1. NaGaSe2 in I-42d: MACE-MPA-0 (machine-learned potential) volume 27.2 Å3/atom